Simulation summary

Q: What does r2SCAN give for the barium zinc titanium nitride BaZnTi2N4 (space group Pmma, no. 51)?
A: The volume per atom is 14.8 Å³/atom.

Task: estimate the r2SCAN result for Ti5Mn4 (space group C2/m).
Answer: volume per atom 14.4 Å³/atom